Calculated properties

copper antimony ditelluride (R3m, #160) by r2SCAN => density 6.27 g/cm³, atomization energy per atom 2.80 eV atom⁻¹